First-principles data

| Compound | Symmetry | System | Theory | Result |
|---|---|---|---|---|
| Rh3S8 | R-3 | neutral S interstitial, 33-atom cell | r2SCAN | electronic density of states near the Fermi level (within about 0.4 eV) 0.358 states/eV per atom |
| MoB (molybdenum monoboride) | C2/c | Co substituting for Mo, 1 in every 14 substituted | PBEsol | substitution energy E_sub 1.0 eV |
| Ni1 Rh4 | I4/m | (1 1 0) surface plane, film 12.5 angstroms in thickness | r2SCAN+rVV10 | work function 4.8 eV |
| BaSr2SnO | P4/mmm | - | MS-B86bl | E_f -1.4 eV per atom |
| HfCoSi3 | Cmmm | (100) surface, 5.7 Å film | PBEsol | work function 4.8 eV |
| BaPb2Br3I3 | P-6 | - | HSE06 | electron effective mass m* 0.67 m_0 |
| Al2 Cu3 Ti5 | P3m1 | neutral antisite Al on the Cu sublattice (site 2 of 3), 40-atom supercell | r2SCAN+D3(BJ) | electronic density of states near the Fermi level (within about 0.4 eV) 0.754 states/eV per atom |
| Cu1 Zn6 Zr2 | P3̄m1 | (101̄0) surface plane, film 9.3 angstroms in thickness | PBEsol | surface energy per unit area 1.6 J m-2 |
| Ag3 Al1 | - | (112̄0) surface slab, about 9 Å thick, with zinc in place of the outermost silver | HSE06 | calculated band-gap energy 0.0 eV |
| Pb6 S1 Se4 Te1 | P1 | neutral interstitial Pb, 36-atom supercell | LDA | calculated gap between the highest occupied and lowest unoccupied levels 0.000 eV |
| Be1 Br3 Cs1 | Cmc2₁ | - | r2SCAN | calculated minimum direct band gap 5.445 eV |
| Mg2Ir3Zn6 | C2/m | - | r2SCAN+SOC | electronic density of states near the Fermi level (within about 0.4 eV) 0.379 states/eV per atom |